| crystal | symmetry | case | method | remark | result |
|---|---|---|---|---|---|
| ordered CsK<sub>1.5</sub>Na<sub>0.5</sub>H<sub>2</sub>F | C2 | +1.5% biaxial strain in the (001) plane, other dimensions held | DD-PBE0 | - | calculated direct gap E<sub>g</sub>,dir 6.162 eV |
| AlLa<sub>2</sub>Zn<sub>3</sub> | Cm | - | DFT-HSE06 | - | average volume per atom 23 Å³/atom |
| HfNa<sub>2</sub>O<sub>6</sub>Se | R-3 | on the lattice of Na2HfTeO6 | HISS+SOC | - | minimum optical phonon frequency ω<sub>min</sub> at the Γ point (imaginary modes negative) 44.64 1/cm |
| BaCu<sub>2</sub>Rh | R-3m | - | DFT (LDA) | - | average volume per atom 20 Å³/atom |
| YAu2In2 | I4/mmm | - | LDA (VWN) | - | electronic DOS in a window of about ±0.2 eV centered on the Fermi energy 0.481 states/eV per atom |
| Cl<sub>3</sub>FK<sub>2</sub>V | Immm | - | DFT-PBEsol | not the ground state | Debye temperature (elastic) 275.5 K |
| La<sub>2</sub>LuO<sub>6</sub>Sc | P2<sub>1</sub>/c | - | DFT-r2SCAN | - | average volume per atom 14 Å³/atom |
| CoMg<sub>4</sub>Pt<sub>3</sub>Sb<sub>4</sub> | P-43m | - | DFT-HSE06 | - | average volume per atom 20 Å³/atom |
| NiAs-type SeTi | - | +2% biaxial strain in the (11-20) plane, other dimensions held | DFT-r2SCAN | doubtful | average band velocity magnitude at E<sub>F</sub> 2.334 10⁵ m/s |
| zinc-blende CdSe | F-43m | +3% biaxial strain in the (111) plane | SevenNet-0 (machine-learned potential) | - | strain energy per atom 11.23 meV atom⁻¹; half-trace of the in-plane stress tensor (compression negative) 1.953 GPa |
| Pb2Sn2Se2STe | Cm | +3% biaxial strain in the (001) plane, other dimensions held | DFT-HSE06 | doubtful: the cells may differ in a second way, such as a distortion that only some of them made, so their differences needn't come from the stated change | mean NN distance 2.898 Å |
| ordered Mg<sub>0.5</sub>Cd<sub>0.5</sub>GeP<sub>2</sub> | I-4 | - | PET-OMat-S+D3(BJ) (machine-learned potential) | - | bulk modulus B 71 GPa |